| compound | case | functional | remark | formation energy at the electrode's Fermi level (against graphite and N2 molecules) [eV] |
|---|---|---|---|---|
| C_N in a stack of (010)-oriented m-HfO2 between (001)-oriented TiN electrodes | in the interfacial atomic layer of the electrode at interface 1, 5 Ti nearest neighbours, areal density 9.4×10¹³ cm⁻² | DFT-r2SCAN | one site in one model; not checked against measurements | 2.11 |